DFT results

ordered Ge₀.₇₅Si₀.₂₅O₂ (R3̄) (ε_biax = +2.4% in the (0001) plane, all other strains zero) was studied in DFT-PBEsol, where its mean distance to the nearest neighbour equals 1.891 Å, its shortest distance from O to its first shell of neighbours equals 1.858 Å and its longest distance from O to its first shell of neighbours equals 1.992 Å.
PtKRbI₆ (F4̄3m) (uniaxial ε_[111] = +1.5%, ε⊥ = 0) was studied in DFT-PBEsol, where its mean distance to the nearest neighbour equals 2.949 Å, its shortest distance from K to its first shell of neighbours equals 3.927 Å and its longest distance from K to its first shell of neighbours equals 3.980 Å.
ordered CdS₀.₂Se₀.₄Te₀.₄ (R3m) (uniaxial ε_[0001] = +1%, ε⊥ = 0) was studied in DFT-PBE, where its mean distance to the nearest neighbour equals 2.698 Å, its shortest distance from Se to its first shell of neighbours equals 2.689 Å and its longest distance from Se to its first shell of neighbours equals 2.722 Å.
CoPd (R-3m) (+1.5% biaxial strain in the (10-10) plane, other dimensions held) was studied in DFT-PBEsol, where its mean distance to the nearest neighbour equals 2.633 Å, its shortest distance from Co to its first shell of neighbours equals 2.633 Å and its longest distance from Co to its first shell of neighbours equals 2.687 Å.
AgCu3Co2Bi2 (R3m) (on the lattice of AgCu3Co2Sn2) was studied in DFT-PBEsol, where its mean distance to the nearest neighbour equals 2.555 Å and its mean distance from the Bi site to its first shell of neighbours equals 2.726 Å.
Bi₂Pd₂ZrSr (R3m) (cell parameters taken from SrZrPd₂Sb₂) was studied in DFT-PBEsol, where its mean distance to the nearest neighbour equals 2.747 Å and its mean distance from the Bi site to its first shell of neighbours equals 2.774 Å.
A 2D sheet of ordered HfS₁.₅Se₀.₅ was studied in DFT-PBEsol, where its mean distance to the nearest neighbour equals 2.544 Å, its height between the outermost atoms equals 3.053 Å, its lattice constant a equals 3.622 Å, its lattice constant b equals 6.263 Å and its mean distance from the Hf site to its 6 nearest neighbours equals 2.559 Å.
Within DFT-PBE, NiPdPtMn (Pmmm) (cell parameters taken from MnCoPdNi) is found to have a mean distance to the nearest neighbour of 2.610 Å and a mean distance from the Pt site to its 12 nearest neighbours of 2.619 Å.
ordered Hg₀.₂₅Zn₀.₇₅Te (Amm2) (uniaxial ε_[010] = -3%, ε⊥ = 0) was studied in DFT-PBEsol, where its mean distance to the nearest neighbour equals 2.623 Å, its shortest distance from Hg to its first shell of neighbours equals 2.749 Å and its longest distance from Hg to its first shell of neighbours equals 2.751 Å.
ordered Sc₀.₅In₀.₅N (R3̄m) (ε_biax = +3% in the (101̄0) plane, all other strains zero) was studied in DFT-PBEsol, where its mean distance to the nearest neighbour equals 2.286 Å, its shortest distance from N to its first shell of neighbours equals 2.266 Å and its longest distance from N to its first shell of neighbours equals 2.381 Å.
Within DFT-PBE, ordered Sc₀.₈Al₀.₂N (R3̄m) (ε_biax = -3.6% in the (0001) plane, all other strains zero) is found to have a mean distance to the nearest neighbour of 2.152 Å, a shortest distance from Al to its first shell of neighbours of 2.075 Å and a longest distance from Al to its first shell of neighbours of 2.075 Å.
Within DFT-PBE, PtFeMn (Fmm2) (uniaxial ε_[001] = -4.5%, ε⊥ = 0) is found to have a mean distance to the nearest neighbour of 2.496 Å, a shortest distance from Fe to its first shell of neighbours of 2.433 Å and a longest distance from Fe to its first shell of neighbours of 2.694 Å.
Within DFT-PBEsol, a 2D sheet of molybdenum(IV) telluride (isotropic in-plane strain of -1%) is found to have a mean distance to the nearest neighbour of 2.695 Å, a height between the outermost atoms of 3.632 Å, a shortest distance from Te to its first shell of neighbours of 2.695 Å and a longest distance from Te to its first shell of neighbours of 2.695 Å.
GeCS₄ (I4̄) (cell parameters taken from GeSiS₄) was studied in DFT-PBEsol, where its mean distance to the nearest neighbour equals 1.925 Å and its mean distance from the C site to its 4 nearest neighbours equals 1.846 Å.
Within DFT-PBEsol, a 2D sheet of copper monoxide is found to have a mean distance to the nearest neighbour of 1.932 Å, a height between the outermost atoms of 0.527 Å, a lattice constant a of 3.829 Å and a mean distance from the Cu site to its 4 nearest neighbours of 1.932 Å.
Within rev-vdW-DF2, SbB3N4 (P-6m2) (on the lattice of AlB3N4) is found to have a mean distance to the nearest neighbour of 1.565 Å and a mean distance from the Sb site to its 3 nearest neighbours of 1.565 Å.
Within DFT-PBEsol, AuCuSb (Pmm2) (-1.5% biaxial strain in the (001) plane, other dimensions held) is found to have a mean distance to the nearest neighbour of 2.648 Å, a shortest distance from Au to its first shell of neighbours of 2.608 Å and a longest distance from Au to its first shell of neighbours of 2.938 Å.
Within DFT-PBE, c-boron monoarsenide (ε_biax = +1% in the (001) plane, all other strains zero) is found to have a mean distance to the nearest neighbour of 2.100 Å, a shortest distance from B to its first shell of neighbours of 2.100 Å and a longest distance from B to its first shell of neighbours of 2.100 Å.
Within DFT-PBEsol, Pb6S5Se (C2/m) (+3% biaxial strain in the (100) plane, other dimensions held) is found to have a mean distance to the nearest neighbour of 2.993 Å, a shortest distance from S to its first shell of neighbours of 2.972 Å and a longest distance from S to its first shell of neighbours of 3.058 Å.
ordered In₀.₂₅Ga₀.₂₅Al₀.₅N (Cm) (ε_biax = +2% in the (001) plane, all other strains zero) was studied in DFT-PBEsol, where its mean distance to the nearest neighbour equals 1.953 Å, its shortest distance from Al to its first shell of neighbours equals 1.897 Å and its longest distance from Al to its first shell of neighbours equals 1.994 Å.
Within DFT-r2SCAN, strontium diiodide (Fm3̄m) (ε_biax = +3% in the (001) plane, all other strains zero) is found to have a mean distance to the nearest neighbour of 3.553 Å, a shortest distance from I to its first shell of neighbours of 3.553 Å and a longest distance from I to its first shell of neighbours of 3.553 Å.
Sn₃STe₂ (P3̄m1) (cell parameters taken from Pb₃STe₂) was studied in DFT-PBE, where its mean distance to the nearest neighbour equals 3.157 Å and its mean distance from the Sn site to its 6 nearest neighbours equals 3.192 Å.
ordered BaZr₀.₅Ti₀.₅O₃ (P4/mmm) (ε_biax = +3% in the (100) plane, all other strains zero) was studied in DFT-PBE, where its mean distance to the nearest neighbour equals 2.240 Å, its shortest distance from Ti to its first shell of neighbours equals 2.029 Å and its longest distance from Ti to its first shell of neighbours equals 2.142 Å.
ordered Cs₀.₅Rb₀.₅BaCl₃ (P4/mmm) (cell parameters taken from CsRbPb₂Cl₆) was studied in DFT-PBEsol, where its mean distance to the nearest neighbour equals 3.025 Å and its mean distance from the Ba site to its 6 nearest neighbours equals 2.810 Å.
Within DFT-PBE, ordered Mg₀.₅Cd₀.₅Co₂O₄ (F4̄3m) (ε_biax = +1.5% in the (110) plane, all other strains zero) is found to have a mean distance to the nearest neighbour of 1.967 Å, a shortest distance from Mg to its first shell of neighbours of 2.037 Å and a longest distance from Mg to its first shell of neighbours of 2.051 Å.
AlB2-type yttrium diboride (ε_biax = +2.4% in the (0001) plane, all other strains zero) was studied in DFT-PBE, where its mean distance to the nearest neighbour equals 2.210 Å, its shortest distance from Y to its first shell of neighbours equals 2.738 Å and its longest distance from Y to its first shell of neighbours equals 2.738 Å.
Within DFT-PBE, Al₂Ga₂Sc₃LuO₁₂ (R3) (uniaxial ε_[0001] = +2.4%, ε⊥ = 0) is found to have a mean distance to the nearest neighbour of 1.966 Å, a shortest distance from Al to its first shell of neighbours of 1.882 Å and a longest distance from Al to its first shell of neighbours of 2.045 Å.
ordered In₀.₅Al₀.₅N (R3m) (cell parameters taken from InGaN₂) was studied in DFT-r2SCAN, where its mean distance to the nearest neighbour equals 1.975 Å and its mean distance from the Al site to its 4 nearest neighbours equals 1.984 Å.
Within rVV10, AlPAs₂ (P3̄m1) (cell parameters taken from AlBAs₂) is found to have a mean distance to the nearest neighbour of 2.358 Å and a mean distance from the P site to its 4 nearest neighbours of 2.377 Å.
TiSSe (P3m1) (cell parameters taken from SnSSe) was studied in PBE+D3(BJ), where its mean distance to the nearest neighbour equals 2.558 Å and its mean distance from the Ti site to its 6 nearest neighbours equals 2.558 Å.
MoCr2Si6 (C222) (+1% biaxial strain in the (001) plane, other dimensions held) was studied in DFT-PBE, where its mean distance to the nearest neighbour equals 2.488 Å, its shortest distance from Mo to its first shell of neighbours equals 2.561 Å and its longest distance from Mo to its first shell of neighbours equals 2.622 Å.
Within DFT-PBE, La₅Sb₃ (P6₃/mcm) (cell parameters taken from La₅Pb₃) is found to have a mean distance to the nearest neighbour of 3.326 Å and a mean distance from the Sb site to its 11 nearest neighbours of 3.613 Å.